Calculated properties

Calculations on InGeTe3 in R-3, #148 with rVV10 yield a polycrystalline shear modulus in the Voigt-Reuss-Hill approximation of 12.71 GPa, a modulus of elasticity (Hill average) of 33.01 GPa, a C11 of 63.55 GPa, a C12 of 24.42 GPa, a C13 of 13.83 GPa and a C33 of 32.42 GPa.
With PET-OMAD-S (machine-learned potential), we obtain for LaPdGe2Si in I4mm, #107 a polycrystalline shear modulus in the Voigt-Reuss-Hill approximation of 35.59 GPa, a modulus of elasticity (Hill average) of 95.29 GPa, a C11 of 135.8 GPa, a C12 of 80.15 GPa, a C13 of 75.06 GPa and a C33 of 154.1 GPa.
Calculations on Hf2In4Ga in P4/mbm, #127 with PET-OMAD-S (machine-learned potential) yield a polycrystalline shear modulus in the Voigt-Reuss-Hill approximation of 48.49 GPa, a modulus of elasticity (Hill average) of 121.3 GPa, a C11 of 132.7 GPa, a C12 of 46.08 GPa, a C13 of 53.42 GPa and a C33 of 162.1 GPa.
With DFT (PBEsol), we obtain for PbSn4S5 in I4, #79 a polycrystalline shear modulus in the Voigt-Reuss-Hill approximation of 29.78 GPa, a modulus of elasticity (Hill average) of 73.96 GPa, a C11 of 129.3 GPa, a C12 of 29.34 GPa, a C13 of 4.22 GPa and a C33 of 103.0 GPa.